First-principles data

Task: estimate the r2SCAN-L result for PtAgHg₃Cu₃ [Pmmm] (remark: doubtful: it includes the strain energy of another functional's geometry).
Answer: mixing energy relative to PtHg₄Cu₃ and PtAg₄Cu₃ in the Pmmm structure -9.798 meV atom⁻¹

Q: What does PBEsol give for PtAg2Hg2Cu3 [Pmmm] (remark: doubtful: the cell and its end members may not have kept one structure)?
A: The mixing energy relative to PtHg₄Cu₃ and PtAg₄Cu₃ in the Pmmm structure is -27.27 meV atom⁻¹.